[PBEsol] α-cristobalite SiO2(101) surface with 4.9 single silanol groups per nm², band of the bend of CH bonded to two C and Hf (the 6th highest in wavenumber of 6 such; 6 modes per cell) at the reacting site before the step O-Hf(C5H5)2Cl* + H2O → O-Hf(C5H5)2(OH)* + HCl (earlier: HfCp2Cl2 binds at O-H and loses Cl as HCl), 1.6 nm² cell (remark: not checked against measurements; rough, from few k-points): IR intensity per cell summed over both in-plane directions = 390 km/mol
[r2SCAN with semicore states] amorphous In-Ga-Zn oxide (In:Ga:Zn = 10:1:1), In atom (bonded to 5 O at 2.10 to 2.29 Å), defect-free, quenched sample 7 (remark: such values missed their lab check, which had only other elements; a learned potential made the glass): ¹¹⁵In quadrupolar coupling constant C_Q = 185 MHz